transition-state theory on RPBE with PBEsol's prefactor predicts that a single Zn adatom at a B step (with a triangular microfacet) of Rh(111) (remark: the same calculation in r2SCAN+rVV10 missed its lab check on barriers) has a rate per path of descending the step by a hop (25 °C) of 2.1e+07 s⁻¹, a rate per path of descending the step by a hop (100 °C) of 2.2e+08 s⁻¹, a rate per path of descending the step by a hop (250 °C) of 3.2e+09 s⁻¹ and a rate per path of descending the step by a hop (400 °C) of 1.4e+10 s⁻¹.
transition-state theory on RPBE with PBEsol's prefactor gives an isolated Cr adatom at the A step of stepped Ru(0001) (square microfacet) (remark: the same calculation in r2SCAN+rVV10 missed its lab check on barriers; functionals disagree on its spin) a rate per path of descending the step by a hop (25 °C) of 710000 s⁻¹, a rate per path of descending the step by a hop (100 °C) of 1.9e+07 s⁻¹, a rate per path of descending the step by a hop (250 °C) of 8.4e+08 s⁻¹ and a rate per path of descending the step by a hop (400 °C) of 6.8e+09 s⁻¹.